Crystal & Symmetry & Theory & Result & experiment \\
\hline
Zr6AlC4 & Cmcm & r2SCAN & volume 15.4 Å^3/atom & - \\
cubic potassium tantalum oxide & - & PBEsol & calculated E$_{gap}$ 2.13 eV & band gap 3.6 eV (perovskite) \\